Q: What does r²SCAN give for TiSn3S4Te3Se in No. 8 (remark: doubtful: it includes the strain energy of another functional's geometry)?
A: The formation energy is -0.5 eV/atom.